Calculated properties

In3Ga2 [I4/mmm], (100) surface, 5.1 Å film / PBE / mean distance to the nearest neighbour: 3.017 Å / distance between the film's outermost nuclei: 3.538 Å / shortest distance between two atoms: 2.754 Å
HfTiN [Cmmm], Zr_Hf, 1 out of 8 / PBEsol / density of states within about 0.4 eV of the Fermi level: 0.482 states/eV per atom
CdInAlO4 [R3m] / PBE / energy of formation: -1.85 eV/atom
BN, C substituting for N in a sheet, 1 in 16 / PBEsol / substitution energy: 4.59 eV
orthorhombic BaCl2 [Pnma], (001) face, thickness t = 4.7 Å / PET-MAD-S 1.6 (machine-learned potential) / surface energy: 0.21 J/m2
α-Ta2C, (10-10) face, thickness t = 8.0 Å / PBEsol / mean distance to the nearest neighbour: 2.136 Å / distance between the film's outermost nuclei: 6.694 Å / shortest distance between two atoms: 2.090 Å
AlWMo [I4mm], (100) surface, 4.8 Å film / r²SCAN / density of states within about 0.2 eV of the Fermi level: 0.949 states/eV per atom
vaesite (NiS2), (001) face, thickness t = 8.3 Å / PBEsol / surface energy: 0.35 J/m2
WMo2AlN4 [Cm], (010) face, thickness t = 7.7 Å / r2SCAN+SOC / work function: 4.04 eV
thortveitite-type Mg2As2O7 [C2/m], (110) surface, 10.3 Å film / HSE06@PBE (remark: doubtful: the cells may differ in a second way, such as a distortion that only some of them made, so their differences needn't come from the stated change) / ionization energy: 9.07 eV
NiBr2 [R-3m] / rVV10 / largest spin moment on one atom: 1.409 μB; vs experiment: ordered moment = 2 μB (CdCl2 type, for Ni)
Ge5Si [Imm2], Si_Ge× (next to 2 Ge and 2 Si), Ge-rich chemical potentials, 54 atoms per supercell, biaxial ε∥ = -0.75% in (001) / PBEsol (remark: doubtful) / defect formation energy: -0.04 eV
ordered Mg2TiSi0.5Ge0.5O6 [R3] / rigid-ion Morse (force field) / elastic constant C44: 58.57 GPa / highest zone-centre vibration of the computed cell: 847.7 cm⁻¹
Ca4PAsI2 [C2/m] / HSE06@PBE / calculated smallest direct gap: 2.512 eV
Ta2NbSi6 [C222], (001) face, thickness t = 6.6 Å / RPBE (remark: doubtful: it includes the strain energy of another functional's geometry) / surface energy: 2.27 J/m2
ordered Ge0.25Si0.75 [P3], As_Ge (site 3 of 3), 1 out of 9 / rSCAN (remark: doubtful: it includes the strain energy of another functional's geometry) / substitution energy: 0.47 eV